Computed values

| Formula | Symmetry | Functional | Result |
|---|---|---|---|
| Zr2Fe2In | Cmmm | r²SCAN | mean net atomic charge of Zr from Bader analysis 1.32 e; mean net atomic charge of Fe from Bader analysis -0.94 e; mean net atomic charge of In from Bader analysis -0.76 e |
| C16H26B2N2O8 | P1, triclinic | r2SCAN+rVV10 | n(C 2p) per atom summed over filled states 2.8; occupied C 2p band centre relative to the VBM -4.22 eV; n(H 1s) per atom summed over filled states 0.6; occupied H 1s band centre relative to the VBM -5.30 eV; n(B 2p) per atom summed over filled states 1.3; occupied B 2p band centre relative to the VBM -4.10 eV |
| CuSb2 | P-3m1, trigonal | r2SCAN+rVV10 | Fermi-level density of states g(EF) in the presence of SOC 0.44 per eV per atom |
| Ru4PtGa5 | P4/mmm, tetragonal | r²SCAN | imaginary part of the dielectric constant due to interband transitions at 0.5 eV 57; imaginary part of the dielectric constant due to interband transitions at 0.75 eV 28; imaginary part of the dielectric constant due to interband transitions at 1 eV 17; imaginary part of the dielectric constant due to interband transitions at 1.25 eV 8.6; imaginary part of the dielectric constant due to interband transitions at 1.5 eV 7.3; imaginary part of the dielectric constant due to interband transitions at 2 eV 9.0 |
| YAu8 | I4/mmm, tetragonal | r²SCAN | volume per atom 18.6 Å³ per atom |
| Ac2NiO4 | I4/mmm | r2SCAN+U | electron density-of-states effective mass 0.51 mₑ; effective density of states at the conduction band edge at room temperature 9.2e+18 cm⁻³; energy offset of the next same-spin conduction band 1.17 eV; hole eff. mass 1.0 mₑ; hole density-of-states effective mass 3.1 mₑ; effective density of states for holes at room temperature 1.3e+20 cm⁻³ |
| Sc2V2C3 | C2/m, monoclinic | r²SCAN | density of states at the Fermi level 0.52 per eV per atom |
| FeNiIr2 | I4/mmm, tetragonal | r²SCAN | imaginary part of the dielectric constant due to interband transitions at 3 eV 16; imaginary part of the dielectric constant due to interband transitions at 5 eV 7.1 |
| CuMg14CoO16 | Pmmm, orthorhombic | r2SCAN+U shifted to the HSE06 gap | direct absorption onset at α = 1 μm⁻¹ 3.06 eV; theoretical absorption onset energy minus bandgap 0.06 eV; direct absorption onset at α = 10 μm⁻¹ 3.06 eV; absorption coefficient at 589 nm from direct transitions 0.00 per μm; ideal solar conversion efficiency of a 0.5 micron thick PV cell without phonon-assisted absorption 3.1 % |
| ScCu4Zn4 | I4/mmm, tetragonal | r²SCAN | plasma frequency 6.03 eV; RMS Fermi velocity 7.36 ×10⁵ m/s; ρ·λ 10.6 ×10⁻¹⁶ Ω m²; minimum plasma frequency 5.39 eV; maximum Drude plasma frequency 7.14 eV; ρ0λ along the best axis 8.12 ×10⁻¹⁶ Ω m² |
| In2UTe3 | C2/m, monoclinic | r2SCAN+rVV10 | mean net atomic charge of In from Bader analysis 0.54 e; mean net atomic charge of U from Bader analysis 1.68 e; mean net atomic charge of Te from Bader analysis -0.92 e |
| Nb5Bi4 | I4/m, tetragonal | r²SCAN | volume per atom 22.9 Å³ per atom |
| MoCoGa | I4mm, tetragonal | r²SCAN | Mo-site Vzz 5.02 ×10²¹ V/m²; EFG asymmetry (Mo) 0.00; size of the Mo NMR quadrupolar coupling CQ 2.67 MHz; highest-frequency Mo NQR line 0.801 MHz; Co-site Vzz -0.49 ×10²¹ V/m²; EFG asymmetry (Co) 0.00 |
| V2SnC | R-3m, rhombohedral | r²SCAN | V-site Vzz 0.15 ×10²¹ V/m²; EFG asymmetry (V) 0.03; size of the V NMR quadrupolar coupling CQ 0.184 MHz; highest-frequency V NQR line 0.039 MHz; Sn-site Vzz -27.6 ×10²¹ V/m²; EFG asymmetry (Sn) 0.00 |
| RbScIn2Cl6 | R-3, rhombohedral | r2SCAN+rVV10 | theoretical Eg 3.27 eV |
| GeVF5 | C2/c | r2SCAN+U shifted to the HSE06 gap | long-wavelength limit of the optical refractive index n∞ 1.62; ε∞ 2.64; real refractive index (589 nm) 1.65; optical anisotropy Δn in the long-wavelength limit 0.100; birefringence at 589 nm 0.109; Abbe's number 34 |
| V6MnFe | Pm-3, cubic | r²SCAN | volume per atom 12.8 Å³ per atom |
| C14H12O2S2 | P-1 | r2SCAN+SOC | spin-splitting energy ΔE (VB) 0.00 meV; VB spin-splitting coefficient α 0.00 eV Å; conduction-band spin splitting 0.00 meV; linear spin-splitting coefficient of the conduction band 0.00 eV Å |
| AgTaWO6 | R3 | r²SCAN | formation energy per atom -2.25 eV/atom |
| K2Nd2US6 | C2/m | r2SCAN+rVV10 | hole effective mass along the b axis 9.3 mₑ; hole mass along the a-axis 23 mₑ |
| Ca2MgAu3 | P-3m1, trigonal | r²SCAN | imaginary part of the dielectric constant due to interband transitions at 3 eV 3.6; imaginary part of the dielectric constant due to interband transitions at 5 eV 4.3 |
| Rb2Ca2UO6 | C2/m | HSE06 | theoretical smallest direct gap 4.21 eV; theoretical Eg^SOC 3.89 eV; theoretical minimum direct band gap with spin-orbit coupling 3.89 eV |
| Ni5AuZn4 | P4/mmm, tetragonal | r²SCAN | real part of the dielectric constant at a wavelength of 633 nm -7.7; imaginary part of the relative permittivity at 633 nm 14 |
| Ba2Cu2USe5 | C2/m, monoclinic | r2SCAN+rVV10 shifted to the HSE06 gap | theoretical absorption onset energy minus bandgap 0.28 eV; direct absorption onset at α = 10 μm⁻¹ 2.14 eV; absorption coefficient at 589 nm from direct transitions 8.7 per μm; ideal solar conversion efficiency of a 0.5 micron thick PV cell without phonon-assisted absorption 23.7 % |